ordered In0.75Ga0.25P (space group Pm) by HSE → heat of formation -0.36 eV/atom
LaBSe3 (space group Pna21) by GGA-PBE → heat of formation -1.06 eV/atom
Mn3NiZnGa intermetallic (space group Amm2) by r²SCAN → average volume per atom 13.7 Å³/atom
Ra2GdWO6 (radium gadolinium tungsten oxide) (space group Cmc21) by r²SCAN+U → largest local moment 6.83 μ_B, magnetization 0.00 T
TlCuO (thallium copper oxide) (space group I-4) by r²SCAN+rVV10 → average volume per atom 18.1 Å³/atom
Sr2OsO5 (strontium osmium oxide) (space group C2/c) by r²SCAN → heat of formation -2.22 eV/atom
Fe3Li2SbO8 (space group Cm) by HSE → average volume per atom 10.6 Å³/atom
lutetium oxyhydroxide (LuO(OH)) (space group Pnma) by HSE → magnetic moment 0.00 μB/atom